First-principles data

HSE06 run on Bi4Cd5Sr (P-3m1), -1% uniaxial deformation along [11-20] finished: average DOS within approximately ±0.2 eV of the Fermi level = 0.181 states/eV per atom
r2SCAN run on Cu3Fe2Ir4 (C2/m) finished: average DOS within approximately ±0.2 eV of the Fermi level = 0.894 states/eV per atom, spin polarization P close to the Fermi level = 17.71 %, largest local spin magnetic moment μ_spin = 3.009 μ_B
PBEsol run on C3SiVW (P3m1) finished: average DOS within approximately ±0.2 eV of the Fermi level = 0.452 states/eV per atom
r2SCAN+D3(BJ) run on 1T-ZrTe2 (P-3m1), +0.8% uniaxial strain along [1-100] finished: average DOS within approximately ±0.2 eV of the Fermi level = 0.220 states/eV per atom, average band velocity magnitude at E_F = 3.790 10⁵ m/s, energy relative to the unstrained structure = 0.418 meV per atom, uniaxial stress (tension positive) = 0.555 GPa
PBEsol run on Ti2TaVN2 (P4mm) finished: average DOS within approximately ±0.2 eV of the Fermi level = 0.496 states/eV per atom, Hill-averaged shear modulus G_H = 112.5 GPa, aggregate Young's modulus Y (VRH) = 291.8 GPa, C11 = 363.0 GPa, C12 = 167.1 GPa, C13 = 169.9 GPa
PBEsol run on CaInZn (C2/m) finished: average DOS within approximately ±0.2 eV of the Fermi level = 0.403 states/eV per atom
LDA (VWN) run on Li8Pb (I4/mmm), lattice parameters set to Li8Ge values finished: average DOS within approximately ±0.2 eV of the Fermi level = 0.384 states/eV per atom
LDA (VWN) run on CoNbTa2Zr2 (C2/m), +2% uniaxial deformation along [001] finished: average DOS within approximately ±0.2 eV of the Fermi level = 0.820 states/eV per atom
LDA run on CoTa2Zn (P4/mmm) finished: average DOS within approximately ±0.2 eV of the Fermi level = 0.779 states/eV per atom, average band velocity magnitude at E_F = 3.267 10⁵ m/s
PBEsol run on NbAu (P4/mmm) finished: average DOS within approximately ±0.2 eV of the Fermi level = 0.867 states/eV per atom, average band velocity magnitude at E_F = 5.352 10⁵ m/s
HISS+SOC run on Bi2Te3-type In2Te3 (R-3m), at 0.5 GPa finished: average DOS within approximately ±0.2 eV of the Fermi level = 0.179 states/eV per atom
r2SCAN run on Pd3Sn (P6_3/mmc) finished: average DOS within approximately ±0.2 eV of the Fermi level = 0.329 states/eV per atom